Computed values

monoclinic IO2 (P21/c, No. 14) by r²SCAN + spin-orbit coupling => band gap Eg including spin-orbit coupling (r2SCAN) 1.79 eV